Simulation summary

Formula  Symmetry  Case  Method  Remark  ΔE_sub [eV]
In3GaSe2S2  P3m1  Al substituting for In (site 4 of 6), 1 in 18  HSE06+D3(BJ)  doubtful: it includes the strain energy of another functional's geometry  -0.7
chalcopyrite copper indium sulfide  -  Ta_In defect, 1 in 8  AM05  doubtful: it includes the strain energy of another functional's geometry  1.3
YPd4Zn8  C2/m  Al substituting for Zn (12-fold site), 1 in 16  r2SCAN  -  -0.6
BiScMg2O6  R3  Hf_Sc defect, 1 in 7  SCAN+rVV10  doubtful: it includes the strain energy of another functional's geometry  -0.5
In3NiRh2Y3  P31m  Lu_Y defect, 1 in 9  r2SCAN  -  0.1
FeCr3Nb2  R-3m  W_Nb defect, 1 in 8  MACE-MPA-0 (machine-learned potential)  -  0.3
AlGa3Sb4  P-4m2  Cd_Ga defect (site 1 of 2), 1 in 12  LDA  doubtful: it includes the strain energy of another functional's geometry  0.8
ScSbSe3  -  Pb_Sb defect in a sheet, 1 in 4  HSE06  doubtful: it includes the strain energy of another functional's geometry  0.1
ScAlN2  C2/m  P substituting for N (site 1 of 4), 1 in 16  HSE06  doubtful: it includes the strain energy of another functional's geometry  4.2
Co2MnTa  Fm-3m  vanadium dopant on a Mn site, 1 in 8  r2SCAN+rVV10  -  0.6
InAgMg2Se4  I-42m  Si_In defect, 1 in 5  PET-OMat-S (machine-learned potential)  -  1.1
Zr4C2SbAs  P-6m2  Pb substituting for As, 1 in 4  r2SCAN-L  doubtful: it includes the strain energy of another functional's geometry  2.5
AuNi2CoN  P2/m  C_N defect, 1 in 6  PET-OMat-S (machine-learned potential)  -  0.6
rutile vanadium dioxide  -  P_V defect, 1 in 8  r2SCAN-L  doubtful: it includes the strain energy of another functional's geometry  2.4
wurtzstannite copper zinc tin sulfide  -  O_S defect (site 3 of 3), 1 in 16  SOGGA  doubtful: it includes the strain energy of another functional's geometry  -0.5
Hf3Ti2C5  C2/m  Nb substituting for Ti, 1 in 6  HSE06  doubtful: it includes the strain energy of another functional's geometry  0.0
SnGe5Si2  Amm2  C_Si defect, 1 in 8  PET-MAD-S 1.6 (machine-learned potential)  -  2.2
lutetium trihydride  P-3c1  Hf_Lu defect, 1 in 6  r2SCAN  -  1.2
Be2CsI5  C2  Br_I defect (site 1 of 3), 1 in 20  PET-OMat-S (machine-learned potential)  -  -0.6
La3GeS2  P-3m1  Bi substituting for Ge, 1 in 4  optPBE-vdW  -  -0.1
AlGa3In2As6  P2  Sn_Ga defect (site 1 of 2), 1 in 6  PET-OMat-S (machine-learned potential)  -  0.7
4H-zinc sulphide  -  Sn_Zn defect (site 2 of 2), 1 in 16  PBEsol  -  2.3
wurtz-stannite SnCdAg2S4  -  Zn_Ag defect, 1 in 8  PBEsol  -  -0.4
TaSnTiSe6  P3m1  In_Sn defect, 1 in 4  r2SCAN+D3(BJ)  -  0.0